Within r²SCAN, an atomically thin sheet of In6TeS2Se3 (Cm, no. 8) (number of layers: 2) is found to have an average electron effective mass of 0.19 m₀.

Within LDA, Ca2AsH (P4/nmm) is found to have an average electron effective mass of 0.57 m₀.

Within r²SCAN, AlGeP (P3m1, no. 156) is found to have an average electron effective mass of 0.35 m₀.

Within M06-SX, SnCs2Br2Cl2I2 (Fmmm, no. 69) is found to have an average electron effective mass of 0.40 m₀.

Within r²SCAN+D3(BJ)-ATM, Sn2Cd3MgO8 (Pm, no. 6) is found to have an average electron effective mass of 0.22 m₀.

ScSbSe2Te (Cm, no. 8) was studied in r²SCAN+rVV10, where its average electron effective mass equals 0.51 m₀.

Within mTASK, ordered Mg0.2Cd0.8O (I-4, no. 82) is found to have an average electron effective mass of 0.24 m₀.

An atomically thin sheet of TiP2O6F2 (P-3m1, no. 164) (1L) was studied in mTASK, where its average electron effective mass equals 1.14 m₀.

Within r²SCAN+rVV10, WTe2 (P-6m2) (remark: doubtful) is found to have an average electron effective mass of 0.45 m₀.

Mg2Pb8Te5SSe4 (Amm2, no. 38) was studied in r²SCAN, where its average electron effective mass equals 0.36 m₀.

KTlI2 (C2/m) was studied in HSE06, where its average electron effective mass equals 0.41 m₀.

WCa2O5 (C2, no. 5) was studied in BLYP, where its average electron effective mass equals 3.34 m₀.